Calculations on the band of the torsion of OH bonded to Mo (mixed with the motion of the slab's own bonds; one mode per cell) at the reacting site after the step O-MoCl4* + H2O → O-MoCl3(OH)* + HCl (earlier: MoCl5 binds at O-H and loses Cl as HCl) on α-cristobalite SiO2(101) with 4.9 single silanols per nm² (1.6 nm² cell) with rev-vdW-DF2 (remark: such values missed their lab check in r2SCAN+rVV10; the product may have lower forms; less sure, as it couples to atoms that were held) yield a ν̃_harm of 765 cm⁻¹.